First-principles data

rhombohedral ordered Hf0.2Zr0.4Ti0.4N in R-3m, No. 166
functional: GGA-PBEsol
density of states within about 0.2 eV of the Fermi level: 0.375 states/eV per atom

ZrNiSi2 in Pmn21, -0.8% biaxial strain in the (001) plane
functional: GGA-PBE
density of states within about 0.2 eV of the Fermi level: 0.300 states/eV per atom
energy relative to the unstrained cell: 1.785 meV/atom
mean in-plane stress, positive in tension: -2.210 GPa